DFT results

According to r2SCAN ΔSCF on r2SCAN+rVV10 geometries, a surface Zn atom (bonded to H and 3 O; level with the adsorbate-free surface's top heavy atom) beside reacted Si2H6 (split into H4Si2 (on O and Zn) and 2 × H (on Zn)) on bare w-ZnO(10-10) (at a coverage of 0.75/nm²) (remark: its lab check passed, but had no case like this; its calibration, in a metal, may not carry over; other products may be lower) has a binding energy Eb of the zinc 2p3/2 level with respect to the vacuum level of the surface without adsorbates (calibrated to one measured line) of 1026.44 eV.